a-InGaZnO4 model prepared by cooling at 270 K/ps, O atom (bonded to 1 In, 1 Ga and 2 Zn; 3.09 Å from the defect) at interstitial H (charge -1; as a hydroxyl; nearest metals Ga at 2.3 Å, Ga at 2.3 Å, Zn at 2.4 Å, Zn at 2.5 Å and In at 3.2 Å)
functional: HSE06 on r2SCAN geometries
remark: such values missed their lab check; a learned potential made the glass; metals trap two of the electrons, and in HSE06 such forms are almost never as stable as charge +1; includes a lasting rearrangement of the glass; the sign means little, as η is near 1
quadrupole coupling C_Q of ¹⁷O: 3.54 MHz